compound	system	functional	new In–Cl bond length in the product [Å]
hydroxylated bixbyite In2O3(111), with 3.4 bridging OH per nm²	etch step *In + *OH + HCl(g) → *In-Cl + H2O(g) (HCl turning OH into H2O), 1.78 nm² supercell	r²SCAN+rVV10	2.82